## BH3 adsorbed on Mo(321) precovered with 1.8 acac per nm², 1.67 nm² cell, acac: acetylacetonate
RPBE//rev-vdW-DF2 results
remark: the same calculation in rev-vdW-DF2 missed its lab check on clean surfaces; the layer has a lower arrangement that the search missed
adsorption energy (negative if bound): -2.40 eV

## GaEt3 adsorbed on θ-TaN(0001), with a full layer of NH in the places of the next N, undissociated, 1.12 molecules/nm²
r²SCAN+rVV10 results
remark: not checked against measurements; an idealized termination
adsorption energy (negative if bound): -0.87 eV

## CH3 adsorbed on Al-terminated Al3Ta(110) precovered with 2.9 C2H5 per nm², 1.4 nm² cell
optB88-vdW//rev-vdW-DF2 results
remark: the same calculation in rev-vdW-DF2 missed its lab check on clean surfaces
adsorption energy (negative if bound): -1.98 eV
change in adsorption energy from the clean surface (positive if weaker): 0.16 eV

## Et3Al on bare Cu(100), undissociated, 0.99 molecules/nm²
r²SCAN+rVV10 results
remark: this method missed its lab check; counts from the monomer, though the vapour can be largely dimers
adsorption energy (negative if bound): -1.79 eV

## IrF₄ adsorbed on the Ir (100) facet
r²SCAN+rVV10//rev-vdW-DF2 results
remark: the same calculation in rev-vdW-DF2 missed its lab check
adsorption energy (negative if bound): -3.37 eV
formation energy (against Ir(s), HF(g) and H2(g)): 1.25 eV

## Al(CH3CH(CH2)CH3)2Cl adsorbed on Al-terminated Ni2Al3(10-11)
r²SCAN+rVV10//rev-vdW-DF2 results
remark: the same calculation in rev-vdW-DF2 missed its lab check
adsorption energy (negative if bound): -2.07 eV
formation energy (against Al(s), CH4(g), HCl(g) and H2(g)): 2.55 eV

## AlI₃ adsorbate on the CoAl(110) slab with mixed Al–Co termination and a pre-existing I adlayer of 3.3 atoms/nm², slab cell with a surface area of 0.91 nm²
optB88-vdW//rev-vdW-DF2 results
remark: the same calculation in rev-vdW-DF2 missed its lab check on clean surfaces
adsorption energy (negative if bound): -2.68 eV

## SiMe2(NMe2)2 adsorbed on amorphous Al2O3 with 7.2 F per nm², undissociated, 0.90 molecules/nm²
r²SCAN+rVV10 results
remark: not checked against measurements; one small patch, and a learned potential made the glass; the surface is metastable, as it has a lower form
adsorption energy (negative if bound): -2.09 eV

## CH₄ on a-Si₃N₄ with 4.3 F and 4.3 NH per nm², undissociated, 0.86 molecules/nm²
rev-vdW-DF2//r²SCAN+rVV10 results
remark: not checked against measurements; one small patch, and a learned potential made the glass; the surface is metastable, as it has a lower form
adsorption energy (negative if bound): -0.20 eV

## AlH(CH₃)₂ on Al/Ir-terminated IrAl(110) with 7.8 preadsorbed CH₃ per nm², slab cell with a surface area of 1.02 nm²
RPBE//rev-vdW-DF2 results
remark: the same calculation in rev-vdW-DF2 missed its lab check on clean surfaces; an adsorbed state may be short-lived
adsorption energy (negative if bound): 0.18 eV

## Rh(Me-amd)(CO)2 adsorbed on Rh(111) precovered with 10.2 O per nm², 1.57 nm² cell, Me-amd: N,N'-dimethylacetamidinate
r²SCAN+rVV10//rev-vdW-DF2 results
remark: the same calculation in rev-vdW-DF2 missed its lab check on clean surfaces; the slab's lower magnetic state isn't used
adsorption energy (negative if bound): -2.61 eV

## (CH₃)₂NNH₂* on PF₃-precovered Ru(0001), 2.9 PF₃ nm⁻², slab cell with a surface area of 1.02 nm²
optB88-vdW//rev-vdW-DF2 results
remark: the same calculation in rev-vdW-DF2 missed its lab check on clean surfaces
adsorption energy (negative if bound): -2.23 eV
change in adsorption energy from the clean surface (positive if weaker): -0.42 eV